Co3Fe (Pm-3m) by DFT (PBEsol) => average vF 3.209 10⁵ m/s, DOS spin polarization near EF -66.38 %, largest atomic spin magnetic moment 2.575 Bohr magnetons
TiCuSb (P63/mmc) by DFT (PBEsol) => calculated band gap 0.0 eV
SnPtS4 (P2/m), 2D sheet, 1-layer slab by rev-vdW-DF2 => conduction band minimum below the vacuum level 5.1 eV
MoRu2Al (Fm-3m), (110) surface plane, 8.6 Å thick by DFT (PBEsol) => near-Fermi-level density of states (DOS, window half-width ≈ 0.2 eV) 0.700 states/eV per atom
SnSi5GeC5 (Pm) by PET-MAD-S 1.6 (machine-learned potential) => VRH shear modulus G 124.8 GPa, modulus of elasticity (Hill average) 300.1 GPa, maximum phonon frequency at Γ (simulation cell) 820.5 cm⁻¹, mixing enthalpy with respect to Pm SnSi5Ge6 and Pm SnSi5C6 251.1 meV per atom
In2GaAlAs4 (R3m), Si_{Ga} center, 1/4 substitution by DFT-LDA (remark: doubtful: it includes the strain energy of another functional's geometry) => substitutional energy 1.2 eV
Ti2MoAl (Fm-3m) by EAM (force field) => volume per atom 18 Å3/atom
Mg3ZnO4 (R-3m), V_{Mg}× center (site 1 of 2), 32-atom simulation cell, with respect to the elemental phases by MACE-MPA-0 (machine-learned potential) => E_form 6.0 eV
VNbC2 (P4/mmm), (110) surface plane, 6.5 Å thick by DFT (PBEsol) => work function Φ 3.9 eV
BiSbSe3 (R3m) by MACE-MPA-0+D3(BJ) (machine-learned potential) => lowest zone-center optical phonon frequency (negative if imaginary) 48.97 cm⁻¹
CsRbSnCl6 (F-43m) by DFT-LDA (remark: doubtful: it includes the strain energy of another functional's geometry) => mixing enthalpy with respect to Fm-3m Cs2SnCl6 and Fm-3m Rb2SnCl6 2.120 meV per atom
BiSbBr6 (C2) by PET-MAD-S 1.6+D3(BJ) (machine-learned potential) => formation energy from the elements -1.0 eV/atom
TaW3Se8 (Pmm2), V_{Se}× center (site 4 of 4), 24 atoms/cell by PBE+D3(BJ) => mean outward relaxation of the nearest neighbours around the defect -0.070 Å, largest displacement of a host atom 0.094 Å
MoPBr, 2D sheet by DFT (r2SCAN) (remark: doubtful) => ionisation energy 3.5 eV
TiPBr (P3m1), Br_{P}× center, 27-atom simulation cell, with respect to the elemental phases by DFT-LDA (remark: doubtful: it includes the strain energy of another functional's geometry) => E_form -1.4 eV
K2HgO2 (I4/mmm), (100) surface plane, 3.9 Å thick by PBE+D3(BJ) => conduction band minimum below the vacuum level 0.9 eV
HfTiGeSiO8 (Pm) by DFT (PBEsol) => average electron effective mass 0.95 m_e
InAlAsP (P3m1), (11-20) surface plane, 4.1 Å thick by HSE06@PBE => conduction band minimum below the vacuum level 3.4 eV
CdInAlO4 (R3m), (11-20) surface plane, 6.7 Å thick by hybrid DFT (HSE06) => conduction band minimum below the vacuum level 4.4 eV
rock-salt MgS (Fm-3m), neutral Mg vacancy, 54-atom cell, Mg-rich by PET-OMat-S (machine-learned potential) => E_form 3.8 eV
Ga3AlN4 (Cm) by MACE-MPA-0 (machine-learned potential) => volume per atom 11 Å3/atom
Mg3Zn2O5 (Immm), (010) surface plane, 8.5 Å thick by DFT (PBEsol) => E_surf 0.9 J/m2
Pd4GeSi (C2/m), (100) surface plane, 13.2 Å thick by DFT (PBEsol) => mean nearest-neighbour (NN) spacing 2.434 Å, slab thickness between the outermost nuclei 11.17 Å, minimum atomic pair distance r_min 2.363 Å
W4S3Se2Te3 (Pm), Sb_{W} center (next to 4 S, 2 Te and 2 W), Sb doping level: 12.5% by vdW-DF-C09 => calculated HOMO-LUMO gap 0.000 eV
rock-salt gallium monoarsenide by SCAN (remark: doubtful) => near-Fermi-level density of states (DOS, window half-width ≈ 0.4 eV) 0.472 states/eV per atom
In5P4As (Imm2), (100) surface plane, 4.2 Å thick by RPBE => calculated band gap 1.9 eV
Si8GeC5Sn2 (P3m1) by DFT-LDA (remark: doubtful: it includes the strain energy of another functional's geometry) => formation energy from the elements 0.6 eV/atom
Au (Im-3m) by DFT (r2SCAN) => near-Fermi-level density of states (DOS, window half-width ≈ 0.4 eV) 0.273 states/eV per atom
NbRu3Al2 (Cmmm), (010) surface, 6.4 Å film by DFT (PBEsol) => E_surf 2.4 J/m2
Li3AlGa2S6 (C2), 2D sheet, 1-layer slab by r2SCAN+D3(BJ)-ATM => formation energy from the elements -1.1 eV/atom
MnCoPb (P63/mmc), (11-20) surface plane, 6.7 Å thick by DFT (PBE) => near-Fermi-level density of states (DOS, window half-width ≈ 0.2 eV) 1.143 states/eV per atom, DOS spin polarization near EF -49.66 %, largest atomic spin magnetic moment 3.635 Bohr magnetons
Al5PAs3Sb (Cm), (010) surface plane, 4.1 Å thick by HSE06@PBE => calculated lowest direct bandgap 2.619 eV